When TaZrSi₂ (space group R-3m, #166) (+2% isotropic strain within the (0001) plane) is calculated with PBEsol, the lowest optical phonon frequency at Γ (imaginary shown as negative) is 148.9 cm^-1.